Calculated properties

Crystal  Symmetry  Method  per-atom electron population of the occupied Sc(3d) states  Occupied Sc 3d band center relative to the Fermi level [eV]  per-atom electron population of the occupied Fe(3d) states  Occupied Fe 3d band center relative to the Fermi level [eV]  per-atom electron population of the occupied B(2p) states  Occupied B 2p band center relative to the Fermi level [eV]
B₄Fe₄Sc  P4₂/n  r2SCAN  1.7  -2.86  6.8  -2.78  2.7  -4.48